Calculated properties

We ran r²SCAN+rVV10 on an unsupported ultrathin film of rutile-phase TiO2 (P42/mnm) consisting of 4 cation planes parallel to (110) (2×1 cell, with 4 H2O taken up on each face per 38 Å² cell) (remark: not checked against measurements) and found that its average M–OH bond length for surface OH coordinated to 2 cations is 2.00 angstrom, its mean Bader charge of surface μ_2-OH is -0.63 e, its mean q_Bader of H2O at the surface (cation coordination number 0) is 0.01 e, its average M–H2O bond length for surface H2O coordinated to 1 cation is 2.15 angstrom and its net Bader charge averaged over surface H2O units each bonded to 1 metal ion is 0.02 e.
When a free-standing HfO2 slab (parent phase: polar orthorhombic Pca21, orientation: (101), cation layers: 8) (polar axis c, with 3 HCl taken up on each face per 36 Å² cell, faces named by its polarization as cut) is calculated with r²SCAN+rVV10 (remark: not checked against measurements; the film left that phase as it relaxed, and what it became depends on the search), the avg. OH–cation bond length (CN 2, negative polar face) is 2.09 angstrom, the mean net charge from Bader analysis of OH with 2 cation neighbours on the polarisation's negative face is -0.67 e, the average cation–H2O bond length for 1-fold coordinated H2O on the negative polar surface is 2.20 angstrom and the mean Bader charge of H2O ligands bound to 1 cation on the face at the negative end of the polarization is 0.01 e.